DFT results

When Li<sub>3</sub>PmTm<sub>2</sub>Te<sub>6</sub> (C2/m) is calculated with r²SCAN+rVV10 shifted to the HSE06 gap (remark: 4f levels left out), the theoretical excess of the optical onset over the energy gap is 1.22 eV, the photon energy at which the direct absorption coefficient reaches 10 μm⁻¹ is 2.87 eV, the direct-transition absorption coefficient α(589 nm) is 0.00 per μm and the ideal solar conversion efficiency of a 0.5 micron thick PV cell without phonon-assisted absorption is 5.0 %.

When NdTmS3 (P21/m) is calculated with r²SCAN shifted to the HSE06 gap (remark: 4f levels left out), the theoretical excess of the optical onset over the energy gap is 0.88 eV, the photon energy at which the direct absorption coefficient reaches 10 μm⁻¹ is 3.43 eV, the direct-transition absorption coefficient α(589 nm) is 0.55 per μm and the ideal solar conversion efficiency of a 0.5 micron thick PV cell without phonon-assisted absorption is 11.8 %.

We ran r²SCAN+rVV10 shifted to the HSE06 gap on Li<sub>4</sub>TbDy<sub>3</sub>Te<sub>8</sub> (R-3m) (remark: 4f levels left out) and found that its theoretical excess of the optical onset over the energy gap is 1.25 eV, its photon energy at which the direct absorption coefficient reaches 10 μm⁻¹ is 2.85 eV, its direct-transition absorption coefficient α(589 nm) is 0.00 per μm and its ideal solar conversion efficiency of a 0.5 micron thick PV cell without phonon-assisted absorption is 3.7 %.

When Li<sub>10</sub>N<sub>3</sub>Cl (P-6m2) is calculated with r²SCAN shifted to the HSE06 gap, the theoretical excess of the optical onset over the energy gap is 0.48 eV, the photon energy at which the direct absorption coefficient reaches 10 μm⁻¹ is 3.36 eV, the direct-transition absorption coefficient α(589 nm) is 0.00 per μm and the ideal solar conversion efficiency of a 0.5 micron thick PV cell without phonon-assisted absorption is 4.0 %.

When CsAsS<sub>2</sub> (C2/c) is calculated with r²SCAN+rVV10 shifted to the HSE06 gap, the theoretical excess of the optical onset over the energy gap is 0.05 eV, the photon energy at which the direct absorption coefficient reaches 10 μm⁻¹ is 3.23 eV, the direct-transition absorption coefficient α(589 nm) is 0.00 per μm and the ideal solar conversion efficiency of a 0.5 micron thick PV cell without phonon-assisted absorption is 7.2 %.

We ran r²SCAN+U shifted to the HSE06 gap on Sr<sub>6</sub>Mn<sub>5</sub>O<sub>15</sub> (R32) and found that its theoretical excess of the optical onset over the energy gap is 0.09 eV, its photon energy at which the direct absorption coefficient reaches 10 μm⁻¹ is 3.72 eV, its direct-transition absorption coefficient α(589 nm) is 0.00 per μm and its ideal solar conversion efficiency of a 0.5 micron thick PV cell without phonon-assisted absorption is 5.7 %.

We ran r²SCAN+rVV10 shifted to the HSE06 gap on Ca<sub>3</sub>Al<sub>2</sub>Sb<sub>4</sub> (Pnnm) and found that its theoretical excess of the optical onset over the energy gap is 0.69 eV, its photon energy at which the direct absorption coefficient reaches 10 μm⁻¹ is 2.37 eV, its direct-transition absorption coefficient α(589 nm) is 5.0 per μm and its ideal solar conversion efficiency of a 0.5 micron thick PV cell without phonon-assisted absorption is 11.3 %.

When Rh(Se<sub>2</sub>O<sub>5</sub>)(SeO<sub>4</sub>) (Cc) is calculated with r²SCAN shifted to the HSE06 gap, the theoretical excess of the optical onset over the energy gap is 0.01 eV, the photon energy at which the direct absorption coefficient reaches 10 μm⁻¹ is 1.50 eV, the direct-transition absorption coefficient α(589 nm) is 4.2 per μm and the ideal solar conversion efficiency of a 0.5 micron thick PV cell without phonon-assisted absorption is 30.6 %.

We ran r²SCAN+rVV10 shifted to the HSE06 gap on CsTlO (C2/m) and found that its theoretical excess of the optical onset over the energy gap is 0.46 eV, its photon energy at which the direct absorption coefficient reaches 10 μm⁻¹ is 3.23 eV, its direct-transition absorption coefficient α(589 nm) is 0.00 per μm and its ideal solar conversion efficiency of a 0.5 micron thick PV cell without phonon-assisted absorption is 7.3 %.

When tin tungstate (Cmmm) is calculated with r²SCAN shifted to the HSE06 gap, the theoretical excess of the optical onset over the energy gap is 0.37 eV, the photon energy at which the direct absorption coefficient reaches 10 μm⁻¹ is 2.56 eV, the direct-transition absorption coefficient α(589 nm) is 2.7 per μm and the ideal solar conversion efficiency of a 0.5 micron thick PV cell without phonon-assisted absorption is 23.3 %.

When GaSiTe3 (P-31m) is calculated with r²SCAN+rVV10 shifted to the HSE06 gap, the theoretical excess of the optical onset over the energy gap is 0.54 eV, the photon energy at which the direct absorption coefficient reaches 10 μm⁻¹ is 1.52 eV, the direct-transition absorption coefficient α(589 nm) is 22 per μm and the ideal solar conversion efficiency of a 0.5 micron thick PV cell without phonon-assisted absorption is 14.0 %.

We ran r²SCAN+rVV10 shifted to the HSE06 gap on LiSr2YTe4 (P2/m) and found that its theoretical excess of the optical onset over the energy gap is 1.14 eV, its photon energy at which the direct absorption coefficient reaches 10 μm⁻¹ is 2.87 eV, its direct-transition absorption coefficient α(589 nm) is 0.30 per μm and its ideal solar conversion efficiency of a 0.5 micron thick PV cell without phonon-assisted absorption is 9.8 %.

When KTlPb<sub>2</sub>Br<sub>6</sub> (R3) is calculated with r²SCAN shifted to the HSE06 gap + spin-orbit coupling, the theoretical excess of the optical onset over the energy gap is 0.05 eV, the photon energy at which the direct absorption coefficient reaches 10 μm⁻¹ is 3.04 eV, the direct-transition absorption coefficient α(589 nm) is 0.00 per μm and the ideal solar conversion efficiency of a 0.5 micron thick PV cell without phonon-assisted absorption is 17.6 %.

When AcFeSbO<sub>6</sub> (P-31c) is calculated with r²SCAN+U shifted to the HSE06 gap, the theoretical excess of the optical onset over the energy gap is 0.09 eV, the photon energy at which the direct absorption coefficient reaches 10 μm⁻¹ is 1.99 eV, the direct-transition absorption coefficient α(589 nm) is 14 per μm and the ideal solar conversion efficiency of a 0.5 micron thick PV cell without phonon-assisted absorption is 25.8 %.

We ran r²SCAN+rVV10 shifted to the HSE06 gap on AgIn<sub>5</sub>Se<sub>4</sub>S<sub>4</sub> (P-42m) and found that its theoretical excess of the optical onset over the energy gap is 0.23 eV, its photon energy at which the direct absorption coefficient reaches 10 μm⁻¹ is 2.95 eV, its direct-transition absorption coefficient α(589 nm) is 4.1 per μm and its ideal solar conversion efficiency of a 0.5 micron thick PV cell without phonon-assisted absorption is 24.9 %.

We ran r²SCAN shifted to the HSE06 gap on K3Sc3TiS8 (R-3m) and found that its theoretical excess of the optical onset over the energy gap is 0.08 eV, its photon energy at which the direct absorption coefficient reaches 10 μm⁻¹ is 2.73 eV, its direct-transition absorption coefficient α(589 nm) is 1.8 per μm and its ideal solar conversion efficiency of a 0.5 micron thick PV cell without phonon-assisted absorption is 20.4 %.

We ran r²SCAN+rVV10 shifted to the HSE06 gap on Rb<sub>2</sub>Pt<sub>3</sub>NpS<sub>6</sub> (Fmmm) and found that its theoretical excess of the optical onset over the energy gap is 0.09 eV, its photon energy at which the direct absorption coefficient reaches 10 μm⁻¹ is 2.43 eV, its direct-transition absorption coefficient α(589 nm) is 0.18 per μm and its ideal solar conversion efficiency of a 0.5 micron thick PV cell without phonon-assisted absorption is 19.0 %.

When Tl<sub>4</sub>RhSbCl<sub>12</sub> (P4/mmm) is calculated with r²SCAN+rVV10 shifted to the HSE06 gap, the theoretical excess of the optical onset over the energy gap is 0.40 eV, the photon energy at which the direct absorption coefficient reaches 10 μm⁻¹ is 2.06 eV and the ideal solar conversion efficiency of a 0.5 micron thick PV cell without phonon-assisted absorption is 14.3 %.

When UAg3S4 (P2/c) is calculated with r²SCAN shifted to the HSE06 gap, the theoretical excess of the optical onset over the energy gap is 0.04 eV, the photon energy at which the direct absorption coefficient reaches 10 μm⁻¹ is 1.50 eV, the direct-transition absorption coefficient α(589 nm) is 28 per μm and the ideal solar conversion efficiency of a 0.5 micron thick PV cell without phonon-assisted absorption is 29.7 %.

We ran r²SCAN shifted to the HSE06 gap on SrGaIrO<sub>5</sub> (C2/c) and found that its theoretical excess of the optical onset over the energy gap is 0.02 eV, its photon energy at which the direct absorption coefficient reaches 10 μm⁻¹ is 1.63 eV and its ideal solar conversion efficiency of a 0.5 micron thick PV cell without phonon-assisted absorption is 30.5 %.

When Pb2O3 (Cmcm) is calculated with r²SCAN+rVV10 shifted to the HSE06 gap, the theoretical excess of the optical onset over the energy gap is 0.44 eV, the photon energy at which the direct absorption coefficient reaches 10 μm⁻¹ is 2.62 eV, the direct-transition absorption coefficient α(589 nm) is 0.16 per μm and the ideal solar conversion efficiency of a 0.5 micron thick PV cell without phonon-assisted absorption is 14.3 %.

We ran r²SCAN+rVV10 shifted to the HSE06 gap on Tl<sub>2</sub>CaUSe<sub>4</sub> (P2/m) and found that its theoretical excess of the optical onset over the energy gap is 0.94 eV, its photon energy at which the direct absorption coefficient reaches 10 μm⁻¹ is 2.98 eV, its direct-transition absorption coefficient α(589 nm) is 0.0068 per μm and its ideal solar conversion efficiency of a 0.5 micron thick PV cell without phonon-assisted absorption is 8.4 %.

We ran r²SCAN shifted to the HSE06 gap on Li<sub>2</sub>HfTiRh<sub>2</sub>Ge<sub>2</sub> (P-4m2) and found that its theoretical excess of the optical onset over the energy gap is 0.35 eV, its photon energy at which the direct absorption coefficient reaches 10 μm⁻¹ is 2.37 eV, its direct-transition absorption coefficient α(589 nm) is 0.00 per μm and its ideal solar conversion efficiency of a 0.5 micron thick PV cell without phonon-assisted absorption is 15.0 %.

When YIrF<sub>7</sub> (P2<sub>1</sub>/c) is calculated with r²SCAN shifted to the HSE06 gap, the theoretical excess of the optical onset over the energy gap is 0.00 eV, the photon energy at which the direct absorption coefficient reaches 10 μm⁻¹ is 2.27 eV, the direct-transition absorption coefficient α(589 nm) is 0.00 per μm and the ideal solar conversion efficiency of a 0.5 micron thick PV cell without phonon-assisted absorption is 8.9 %.

We ran r²SCAN shifted to the HSE06 gap on K<sub>2</sub>Ti<sub>2</sub>O<sub>3</sub>Se<sub>2</sub> (C2/m) and found that its theoretical excess of the optical onset over the energy gap is 0.15 eV, its photon energy at which the direct absorption coefficient reaches 10 μm⁻¹ is 3.31 eV, its direct-transition absorption coefficient α(589 nm) is 0.00 per μm and its ideal solar conversion efficiency of a 0.5 micron thick PV cell without phonon-assisted absorption is 10.6 %.

When Cs<sub>2</sub>VTe<sub>3</sub> (Cmcm) is calculated with r²SCAN+rVV10 shifted to the HSE06 gap, the theoretical excess of the optical onset over the energy gap is 0.22 eV, the photon energy at which the direct absorption coefficient reaches 10 μm⁻¹ is 1.32 eV, the direct-transition absorption coefficient α(589 nm) is 19 per μm and the ideal solar conversion efficiency of a 0.5 micron thick PV cell without phonon-assisted absorption is 20.7 %.

We ran r²SCAN+rVV10 shifted to the HSE06 gap on SrAg2HgBr6 (R3) and found that its theoretical excess of the optical onset over the energy gap is 0.48 eV, its photon energy at which the direct absorption coefficient reaches 10 μm⁻¹ is 3.47 eV, its direct-transition absorption coefficient α(589 nm) is 0.00 per μm and its ideal solar conversion efficiency of a 0.5 micron thick PV cell without phonon-assisted absorption is 11.6 %.

When Ag<sub>2</sub>In<sub>2</sub>GeO<sub>6</sub> (C2/m) is calculated with r²SCAN shifted to the HSE06 gap, the theoretical excess of the optical onset over the energy gap is 1.51 eV, the photon energy at which the direct absorption coefficient reaches 10 μm⁻¹ is 4.55 eV, the direct-transition absorption coefficient α(589 nm) is 0.00 per μm and the ideal solar conversion efficiency of a 0.5 micron thick PV cell without phonon-assisted absorption is 1.2 %.

When Li<sub>4</sub>SrSb<sub>2</sub> (R-3m) is calculated with r²SCAN shifted to the HSE06 gap, the theoretical excess of the optical onset over the energy gap is 1.14 eV, the photon energy at which the direct absorption coefficient reaches 10 μm⁻¹ is 2.48 eV, the direct-transition absorption coefficient α(589 nm) is 0.055 per μm and the ideal solar conversion efficiency of a 0.5 micron thick PV cell without phonon-assisted absorption is 7.1 %.

We ran r²SCAN+rVV10 shifted to the HSE06 gap on PbHg<sub>2</sub>S<sub>2</sub>I<sub>2</sub> (P4/mbm) and found that its theoretical excess of the optical onset over the energy gap is 0.48 eV, its photon energy at which the direct absorption coefficient reaches 10 μm⁻¹ is 3.08 eV, its direct-transition absorption coefficient α(589 nm) is 0.00 per μm and its ideal solar conversion efficiency of a 0.5 micron thick PV cell without phonon-assisted absorption is 7.7 %.

We ran r²SCAN+rVV10 shifted to the HSE06 gap on UTe2I2 (C2/m) and found that its theoretical excess of the optical onset over the energy gap is 0.08 eV, its photon energy at which the direct absorption coefficient reaches 10 μm⁻¹ is 1.87 eV, its direct-transition absorption coefficient α(589 nm) is 4.4 per μm and its ideal solar conversion efficiency of a 0.5 micron thick PV cell without phonon-assisted absorption is 29.0 %.

We ran r²SCAN+rVV10 shifted to the HSE06 gap on Cu<sub>2</sub>ZrSe<sub>3</sub> (P2<sub>1</sub>/m) and found that its theoretical excess of the optical onset over the energy gap is 0.07 eV, its photon energy at which the direct absorption coefficient reaches 10 μm⁻¹ is 1.81 eV, its direct-transition absorption coefficient α(589 nm) is 11 per μm and its ideal solar conversion efficiency of a 0.5 micron thick PV cell without phonon-assisted absorption is 28.0 %.